Computed values

| Compound | Space group | System | Theory | Result |
|---|---|---|---|---|
| diamond cubic Si | Fd-3m | Te on Si's site next to interstitial C, charge +2, C1 symmetry, local vibrational mode: the 3rd highest of 5, mostly of atoms other than the defect's C | r²SCAN | share of the mode's kinetic energy (on a Si 1.95 Å from the defect's C) 0.31; share of the mode's kinetic energy (on a Si 1.91 Å from the defect's C) 0.28; share of the mode's kinetic energy (on a nearby Si, the higher in share of 2 such) 0.10; share of the mode's kinetic energy (on a nearby Si, the lower in share of 2 such) 0.08; share of the mode's kinetic energy (on the defect's C) 0.07; share of the mode's kinetic energy (on a Si 1.93 Å from the defect's C) 0.07 |
| α-quartz silica | P3₂21 | point defect Nᵢ, charge -1, C1 symmetry, local vibrational mode: the only one, mainly a stretch of O-N, in a phonon gap | r²SCAN | share of the mode's kinetic energy (on the defect's N) 0.52; share of the mode's kinetic energy (on an O 1.46 Å from the defect's N) 0.38; share of the mode's kinetic energy (on a Si 1.70 Å from the defect's N) 0.03; angle of the motion from the c axis (for the defect's N) 62 degrees |